First-principles data

Calculations on AlN [P63mc] (wurtzite structure, in compression along [10-10], other stresses relaxed) with HSE06 on r²SCAN geometries (remark: not checked against measurements) yield a theoretical compressive strength estimated at the r2SCAN peak-stress strain of 34.1 GPa. With DFT (r2SCAN), we obtain for an O atom (bonded to 1 In, 1 Ga and 2 Zn; 2.89 Å from the defect) at interstitial H (charge -1; as H on metal; nearest metals Zn at 1.6 Å, Ga at 1.9 Å, Zn at 2.3 Å, Ga at 2.8 Å and Ga at 3.0 Å) in amorphous InGaZnO_x (In/Ga/Zn molar ratio 2/3/1) (remark: not checked against measurements; a learned potential made the glass; usually not the lowest form at this charge; without the cell's charged background, about 0.2 eV higher per unit of positive charge; with the core hole its sign may differ) an initial-state O 1s core-level binding energy shift relative to the O average in the defect-free film of 0.23 eV and an initial-state O 1s core-level binding energy shift relative to the same atom in the defect-free structure of 0.03 eV. With r²SCAN+rVV10, we obtain for ZrO2 (polar orthorhombic, No. 29) doped with In and Nb on 6.25% and 6.25% of the cation sites respectively (zero external stress, one Zr28In2Nb2O64 SQS supercell, one domain, index 1 for the long axis and 3 for the polar axis, pointing along P relative to fluorite) (remark: not checked against measurements) an elastic constant C44 of 85 GPa, an elastic constant C55 of 84 GPa and an elastic constant C66 of 121 GPa. With scalar-relativistic LDA, we obtain for a pair of neutral Ar and Ca atoms in vacuum (lowest-lying state found, unrestricted orbitals) (remark: unlike r2SCAN's) a N_α − N_β at R = 0.2 Å of 0.00, a N_α − N_β at R = 0.25 Å of 0.00 and a N_α − N_β at R = 0.5 Å of 4.